Q: What does hybrid DFT (HSE06) give for SnSi₂ (I4̄m2, No. 119) (+1.6% biaxial strain in (110), no Poisson relaxation)?
A: The calculated VBM–CBM gap is 0.9 eV.